{"compound": "AgPtPd2", "space_group": "P4/mmm", "method": "EAM (force field)", "bulk modulus [GPa]": 183}
{"compound": "MoW5Ru2C2N2", "space_group": "C2", "method": "PET-OMat-S (machine-learned potential)", "bulk modulus [GPa]": 303}
{"compound": "tetragonal Ba2MgAu", "space_group": "P4/mmm, No. 123", "method": "PET-MAD-S 1.6 (machine-learned potential)", "bulk modulus [GPa]": 24}
{"compound": "In6As5Sb", "space_group": "Pmm2", "method": "PET-OMat-S+D3(BJ) (machine-learned potential)", "bulk modulus [GPa]": 51}
{"compound": "monoclinic Ba2LaHfO6", "space_group": "C2/m, No. 12", "method": "GGA-PBEsol", "bulk modulus [GPa]": 112}
{"compound": "MgHgO2", "space_group": "R-3m", "method": "GGA-PBEsol", "bulk modulus [GPa]": 103}
{"compound": "tetragonal ZrOTe", "space_group": "P4/nmm, No. 129", "method": "GGA-PBEsol", "bulk modulus [GPa]": 51}
{"compound": "Co3AlNi2", "space_group": "P3m1", "method": "GGA-PBEsol", "bulk modulus [GPa]": 203}
{"compound": "orthorhombic ordered Mg0.75Cd0.25O", "space_group": "Pmmm, No. 47", "method": "r²SCAN", "bulk modulus [GPa]": 162}
{"compound": "orthorhombic Li3H2F", "space_group": "Immm, No. 71", "method": "PET-MAD-S 1.6 (machine-learned potential)", "bulk modulus [GPa]": 47}
{"compound": "tetragonal Ru3ZnSiGe", "space_group": "I4/mmm, No. 139", "method": "GGA-PBEsol", "bulk modulus [GPa]": 231}
{"compound": "orthorhombic TiNbRu3Ga", "space_group": "Amm2, No. 38", "method": "GGA-PBEsol", "bulk modulus [GPa]": 243}